formula, space group, system, functional, remark, E_vac − E_CBM [eV]
Cu2TiS3, C2/m, "(100) surface, ending in Cu over S, from the bulk band edges", r2SCAN meta-GGA, -, 4.44
(11-1)-oriented InF2 surface, #15, "terminated by F over half a plane of In and F, from the bulk band edges", HSE06 hybrid DFT, -, 3.88
(001)-oriented AgIn3P2Te2 surface, #115, "terminated by half a plane of Ag over Te, from the bulk band edges", HSE06 hybrid DFT, -, 4.28
(100)-oriented tellurium pentoxide surface, #4, "terminated by O over O, from the bulk band edges", r2SCAN meta-GGA, -, 6.47
(011)-oriented yttrium oxytungstate surface, #19, "terminated by half a plane of O over half a plane of O and WO, from the bulk band edges", HSE06 hybrid DFT, -, 3.53
(001)-oriented Ag2SiS3 surface, #14, "terminated by half a plane of Ag over 2 S, Ag, S, 2 Si, S, Ag, 2 S, 2 Ag and 2 S, from the bulk band edges", HSE06 hybrid DFT, -, 3.57
KEr(SO4)2, P21/c, "(021) surface, ending in K (out of KS) over O, O, K, O, S (out of KS) and S, from the bulk band edges", HSE06 hybrid DFT, 4f levels left out, 0.14
half-Heusler ErAuSn, F-43m, "(110) surface, ending in ErAuSn over ErAuSn, from the bulk band edges", r2SCAN meta-GGA, 4f levels left out, 3.94
(10-14)-oriented chromic fluoride surface, #167, "terminated by half a plane of CrF over F, from the bulk band edges", r²SCAN+U, -, 6.63
Rb2Gd4Cu4S9, C2/m, "(001) surface, ending in RbCuS over S, from the bulk band edges", r2SCAN meta-GGA, -, 2.80
BaZrSiO5, C2/c, "(130) surface, ending in 2 O over O, from the bulk band edges", HSE06 hybrid DFT, -, 1.55
(210)-oriented cubic calcium titanium trioxide surface, #221, "terminated by CaO over TiO2, from the bulk band edges", HSE06 hybrid DFT, -, 2.17
TlF, Pbcm, "(201) surface, ending in Tl over F, Tl and F, from the bulk band edges", r²SCAN+rVV10, -, 2.82
(10-10)-oriented Ba12Cl5F19 surface, #189, "terminated by Cl over Ba, from the bulk band edges", HSE06 hybrid DFT, -, 0.08
(001)-oriented InGaAlSb3 surface, #44, "terminated by half a plane of In over Sb and Al, from the bulk band edges", r²SCAN+rVV10, -, 3.76
(010)-oriented Tl2Au2P2Se6 surface, #12, "terminated by 2 Se (out of AuSe2) over Au (out of AuSe2) and Tl2P2Se2, from the bulk band edges", r²SCAN+rVV10, -, 4.40